Calculated properties

1. intermetallic Y$_{3}$Pt$_{3}$Ga$_{8}$ (C2/m): r2SCAN reflectance (450 nm) 54 %, reflectance (550 nm) 57 %, reflectance (633 nm) 59 %, reflectance (650 nm) 59 %
2. intermetallic Mg$_{4}$In$_{3}$Sn$_{2}$ (P$\bar{1}$): r2SCAN reflectance (450 nm) 83 %, reflectance (550 nm) 82 %, reflectance (633 nm) 81 %, reflectance (650 nm) 81 %
3. intermetallic LiScPdAl (F$\bar{4}$3m): r2SCAN reflectance (450 nm) 55 %, reflectance (550 nm) 41 %, reflectance (633 nm) 52 %, reflectance (650 nm) 53 %
4. RbAgHfTeSeS (P21/m): r2SCAN+rVV10 reflectance (450 nm) 35 %, reflectance (550 nm) 30 %, reflectance (633 nm) 27 %, reflectance (650 nm) 27 %
5. intermetallic Ba$_{2}$Zn$_{15}$In$_{2}$ (R$\bar{3}$m): r2SCAN reflectance (450 nm) 76 %, reflectance (550 nm) 74 %, reflectance (633 nm) 73 %, reflectance (650 nm) 73 %
6. intermetallic NiRh$_{4}$Pd (P4/mmm): r2SCAN reflectance (450 nm) 74 %, reflectance (550 nm) 77 %, reflectance (633 nm) 78 %, reflectance (650 nm) 79 %
7. BaRh3 (R-3m): r2SCAN reflectance (450 nm) 57 %, reflectance (550 nm) 61 %, reflectance (633 nm) 61 %, reflectance (650 nm) 62 %
8. CaRhPd (Imma): r2SCAN reflectance (450 nm) 58 %, reflectance (550 nm) 60 %, reflectance (633 nm) 67 %, reflectance (650 nm) 68 %
9. MgCu3Al9 (C2/m): r2SCAN reflectance (450 nm) 82 %, reflectance (550 nm) 81 %, reflectance (633 nm) 80 %, reflectance (650 nm) 80 %
10. cubic Laves phase UIr$_{2}$: r2SCAN reflectance (450 nm) 60 %, reflectance (550 nm) 63 %, reflectance (633 nm) 63 %, reflectance (650 nm) 63 %
11. MoPt$_{2}$Ge$_{2}$Si (Pmc2$_{1}$): r2SCAN reflectance (450 nm) 47 %, reflectance (550 nm) 47 %, reflectance (633 nm) 48 %, reflectance (650 nm) 48 %
12. TiNi$_{6}$Ge (titanium nickel germanide) (P4/mmm): r2SCAN reflectance (450 nm) 63 %, reflectance (550 nm) 64 %, reflectance (633 nm) 69 %, reflectance (650 nm) 69 %
13. intermetallic PtGa$_{2}$Al (Cmcm): r2SCAN reflectance (450 nm) 61 %, reflectance (550 nm) 58 %, reflectance (633 nm) 59 %, reflectance (650 nm) 59 %
14. Sr$_{2}$Ir$_{3}$CuGe$_{4}$ (strontium iridium copper germanide) (P$\bar{4}$m2): r2SCAN reflectance (450 nm) 46 %, reflectance (550 nm) 52 %, reflectance (633 nm) 63 %, reflectance (650 nm) 65 %
15. BiScTaO6 (P42nm): r2SCAN reflectance (450 nm) 14 %, reflectance (550 nm) 19 %, reflectance (633 nm) 22 %, reflectance (650 nm) 22 %
16. V$_{6}$Zn$_{2}$C (vanadium zinc carbide) (P$\bar{6}$2m): r2SCAN reflectance (450 nm) 57 %, reflectance (550 nm) 55 %, reflectance (633 nm) 59 %, reflectance (650 nm) 59 %